AlB2-type ZrB2, [0001]–[1-100] shear strain: +1.5%; SCAN; computed band gap 0.00 eV
CuAuCaGe2 (I-4m2, no. 119); HISS+SOC; computed band gap 0.00 eV